Computed values

Q: What does PW6B95-D3(BJ)//ωB97X-D3(BJ) give for the gas-phase reaction Ti(N(CH3)2)4 + cyclo[CH2SiH2CH2SiH2] → Ti(CH2SiH2CH2SiH2N(CH3)2)(N(CH3)2)3 (second reactant: a molecular model of a carbosilane ring of two Si; surface modeled: a low-k organosilicate) (remark: not checked against measurements)?
A: The heat of reaction ΔH at 298 K is -62.7 kJ/mol.

Q: What does r2SCAN-D4//PBE0-D3(BJ) give for the gas-phase reaction SiHMe(OEt)2 → SiMe(OEt) + EtOH (remark: not checked against measurements)?
A: The heat of reaction at 298 K (ΔH, negative if exothermic) is 300.5 kJ/mol.

Task: estimate the PW6B95-D3(BJ)//ωB97X-D3(BJ) result for the gas-phase reaction NH3 + SiH(OSiH3)3 → H2 + Si(NH2)(OSiH3)3 (second reactant: a molecular model of a hydride; surface modeled: silica) (remark: not checked against measurements).
Answer: heat of reaction ΔH at 298 K -60.2 kJ/mol

Task: estimate the CCSD(T)//PBE0-D3(BJ) result for the gas-phase reaction Ru(dmpd)2 → Ru(dmpd) + dmpd (dmpd: 2,4-dimethylpentadienyl) (remark: not checked against measurements).
Answer: ΔH_rxn at 298 K 481.6 kJ/mol

Q: What does ωB97M-V//PBE0-D3(BJ) give for the gas-phase reaction AlH2(CH3) → AlH(CH2) + H2 (remark: not checked against measurements)?
A: The ΔH_rxn at 298 K is 276.8 kJ/mol.

Task: estimate the PBE0-D3(BJ) result for the gas-phase reaction Co(EtCp)2 + NH3 → Co(EtCp)(NH2) + EtCpH (remark: not checked against measurements; a ground state's spin is unsure).
Answer: heat of reaction at 298 K (ΔH, negative if exothermic) 121.1 kJ/mol and entropy change of the reaction at 298 K and 1 bar 74 J/(mol K)

Q: What does r2SCAN-D4//ωB97X-D3(BJ) give for the gas-phase reaction of PtCl2(CO)2 with NH3 giving the oxidative-addition product PtH(NH2)Cl2(CO)2 (remark: the same calculation in ωB97M-V missed its lab check on transition metals' reaction enthalpies)?
A: The heat of reaction ΔH at 298 K is 163.9 kJ/mol.

Q: What does CCSD(T)//PBE0-D3(BJ) give for the gas-phase reaction AlH2(CH3O) → AlH(CH3O) + H (remark: not checked against measurements)?
A: The ΔH_rxn at 298 K is 355.5 kJ/mol.

Task: estimate the ωB97M-V//PBE0-D3(BJ) result for the gas-phase reaction GeCl3(NHiPr) → GeHCl3 + HN=CMe2 (remark: not checked against measurements).
Answer: heat of reaction at 298 K (ΔH, negative if exothermic) 100.9 kJ/mol, ΔGr at 298 K and 1 bar 51 kJ/mol, ΔGr at 500 K and 1 bar 14 kJ/mol and ΔGr at 700 K and 1 bar -22 kJ/mol

Task: estimate the ωB97M(2)//PBE0-D3(BJ) result for the gas-phase reaction Lu(NEt2)3 → Lu(NHEt)(NEt2)2 + C2H4 (remark: not checked against measurements).
Answer: heat of reaction at 298 K (ΔH, negative if exothermic) 86.3 kJ/mol

Task: estimate the PBE0-D3(BJ) result for the gas-phase reaction Cr(hfac)3 + H2O → Cr(OH)(hfac)2 + Hhfac (hfac: hexafluoroacetylacetonato) (remark: not checked against measurements).
Answer: heat of reaction at 298 K (ΔH, negative if exothermic) 142.1 kJ/mol and entropy change of the reaction at 298 K and 1 bar 77 J/(mol K)

Task: estimate the PBE0-D3(BJ)//ωB97X-D3(BJ) result for the gas-phase ligand exchange Ga(CH3)3 + BCl3 → Ga(CH3)2Cl + BCl2CH3 (remark: not checked against measurements).
Answer: heat of reaction ΔH at 298 K -92.1 kJ/mol

Q: What does r2SCAN-D4//PBE0-D3(BJ) give for the gas-phase reaction ZrCl3(OiPr) → ZrCl3(OH) + propene (remark: not checked against measurements)?
A: The heat of reaction at 298 K (ΔH, negative if exothermic) is 84.9 kJ/mol.

Q: What does r2SCAN-D4//PBE0-D3(BJ) give for the gas-phase reaction InEt2(hmds) + NH3 → InEt2(NH2) + SiMe3(NHSiMe3) (hmds: bis(trimethylsilyl)amido) (remark: not checked against measurements)?
A: The heat of reaction at 298 K (ΔH, negative if exothermic) is 23.6 kJ/mol.

Q: What does optB88-vdW//PBE0-D3(BJ) give for the gas-phase reaction RuOF3 → RuOF2 + F (remark: not checked against measurements; a ground state's spin is unsure)?
A: The ΔH_rxn at 298 K is 341.5 kJ/mol.

Q: What does CCSD(T)//ωB97X-D3(BJ) give for the gas-phase reaction of RhCl3 with HCl giving the oxidative-addition product RhHCl4 (remark: the same calculation in ωB97M-V missed its lab check on transition metals' reaction enthalpies; a ground state's spin is unsure; a species has a lower, rearranged form)?
A: The heat of reaction ΔH at 298 K is 69.2 kJ/mol.

Task: estimate the r2SCAN-D4//PBE0-D3(BJ) result for the gas-phase reaction CoBr2 + SiH4 → CoHBr + SiH3Br (remark: not checked against measurements).
Answer: heat of reaction at 298 K (ΔH, negative if exothermic) 98.8 kJ/mol

Q: What does r2SCAN-D4//ωB97X-D3(BJ) give for the gas-phase abstraction Ni(acac)2 + Cl → Ni(CH3C(O)CHC(CH2)O)(acac) + HCl (acac: acetylacetonate) (remark: the same calculation in ωB97M-V missed its lab check on transition metals' reaction enthalpies; a ground state's spin is unsure)?
A: The heat of reaction ΔH at 298 K is -58.6 kJ/mol.

Task: estimate the CCSD(T)//PBE0-D3(BJ) result for the gas-phase reaction Cu(NEtMe) → Cu(NHMe) + C2H4 (remark: not checked against measurements).
Answer: heat of reaction at 298 K (ΔH, negative if exothermic) 83.4 kJ/mol

Q: What does CCSD(T)//PBE0-D3(BJ) give for the gas-phase reaction SiF2 → SiF + F?
A: The ΔH_rxn at 298 K is 640.8 kJ/mol.

Q: What does PBE0-D3(BJ) give for the gas-phase reaction BBr3 + HF → BFBr2 + HBr?
A: The heat of reaction at 298 K (ΔH, negative if exothermic) is -62.0 kJ/mol and the entropy change of the reaction at 298 K and 1 bar is 12 J/(mol K).

Q: What does r2SCAN-D4//PBE0-D3(BJ) give for the gas-phase reaction AlH(CH3)Br → Al(CH3) + HBr (remark: the same calculation in ωB97M-V missed its lab check)?
A: The ΔH_rxn at 298 K is 290.6 kJ/mol.

Q: What does ωB97M-V//ωB97X-D3(BJ) give for the gas-phase reaction WCl5 + SiH3NHSiH3 → W(N(SiH3)2)Cl4 + HCl (second reactant: a molecular model of an imide bridge; surface modeled: silicon nitride) (remark: not checked against measurements; strong spin-orbit coupling is left out)?
A: The heat of reaction ΔH at 298 K is -24.3 kJ/mol, the Gibbs free energy of reaction at 100 °C and 1 bar is -8.6 kJ/mol, the Gibbs free energy of reaction at 200 °C and 1 bar is -5.0 kJ/mol, the Gibbs free energy of reaction at 300 °C and 1 bar is -1.7 kJ/mol and the Gibbs free energy of reaction at 400 °C and 1 bar is 1.5 kJ/mol.

Task: estimate the PBE0-D3(BJ) result for the gas-phase reaction Ge(Me-amd)2 + H2O → Ge(OH)(Me-amd) + HMe-amd (Me-amd: N,N'-dimethylacetamidinato) (remark: not checked against measurements).
Answer: heat of reaction at 298 K (ΔH, negative if exothermic) -12.0 kJ/mol and entropy change of the reaction at 298 K and 1 bar 28 J/(mol K)